First-principles data

We ran PBEsol on Sn3SSeTe (C2) (C2 order with 71% unlike pairs) (remark: doubtful: it relaxed to a cell whose proportions differ from the given one's by over 8%) and found that its V/N is 27.0 Å^3/atom.

When C6H4BCl3N2Se (C2/m) (at 4.5 GPa) is calculated with TASK, the calculated minimum direct band gap is 1.652 eV.

When Ag7Ga2 (P-3m1) (-1% uniaxial strain along [0001]) is calculated with r2SCAN-L, the V/N is 17.5 Å^3/atom.

When SnHg5SeTe5 (Pm) is calculated with r²SCAN, the V/N is 29.1 Å^3/atom.

When Y2Ga4AlInN8 (Amm2) is calculated with PET-OMat-S (machine-learned potential), the G_H is 59.39 GPa, the polycrystalline Young's modulus (Hill) is 155.8 GPa, the Poisson's ratio (Voigt–Reuss–Hill average) is 0.312, the polycrystalline longitudinal sound velocity is 6.336 km s⁻¹, the polycrystalline shear wave velocity is 3.312 km s⁻¹ and the Debye characteristic temperature from elastic data is 461.9 K.

When Ga4PAsSb2 (I-42m) (on the lattice of In4PAsSb2) is calculated with LAK, the calculated VBM–CBM gap is 0.00 eV.

When Y3NbO7 (Pnma) (on the lattice of La3NbO7) is calculated with PBEsol (remark: without LO-TO splitting), the ω_max(Γ) is 845 cm^-1.

When γ-TiCu (P4/nmm) (+2.25% shear strain between [110] and [001]) is calculated with PET-MAD-S 1.6 (machine-learned potential), the ΔE vs. the undeformed cell is 2.072 meV/atom and the shear stress is 2.072 GPa.

When NbNi2 (P63/mmc) (-2% biaxial strain in the (0001) plane) is calculated with r²SCAN, the density of states N(E) averaged over approximately E_F ± 0.4 eV is 1.274 states/eV per atom, the ΔE vs. the undeformed cell is 14.54 meV/atom and the average of the two in-plane principal stresses (tension taken as positive) is -9.206 GPa.

We ran HSE06 on Y2ScAlO6 (R-3) and found that its calculated minimum direct band gap is 6.021 eV and its 50th-percentile optical transition energy is 10.32 eV.

We ran TASK on ZrMn4In (F-43m) (spins parallel) and found that its net magnetization is 2.10 Bohr magnetons per atom.

We ran PBEsol on rock-salt CdS (Fm-3m) (-4.5% biaxial strain in the (110) plane, other dimensions held) and found that its ΔE vs. the undeformed cell is 55.20 meV/atom and its average of the two in-plane principal stresses (tension taken as positive) is -11.03 GPa.

When Ti3Ag2Al (P4/mmm) is calculated with EAM (force field), the G_H is 26.44 GPa, the polycrystalline Young's modulus (Hill) is 72.31 GPa, the elastic stiffness coefficient c11 is 163.6 GPa, the elastic stiffness coefficient c12 is 53.62 GPa, the elastic stiffness coefficient c13 is 75.72 GPa and the elastic stiffness coefficient c33 is 98.51 GPa.

When Sr3CdSb2O9 (P-3m1) is calculated with r²SCAN, the calculated minimum direct band gap is 1.471 eV.

We ran HSE06+BSE on okayamalite (Ca2B2SiO7) and found that its E_B of the lowest-lying direct exciton is 0.806 eV, its E_X (lowest bright state) is 7.053 eV and its real part of the complex refractive index at 589 nm with excitonic effects is 1.782.

When PtCo2Cu2Al5 (C2/m) is calculated with r²SCAN, the mass density is 7.082 g cm⁻³, the mean distance to the closest neighbouring atom is 2.435 Å, the lattice parameter a is 11.95 Å, the b-axis length is 4.000 Å, the length of lattice vector c is 6.664 Å and the conventional unit-cell parameter β is 122.2 °.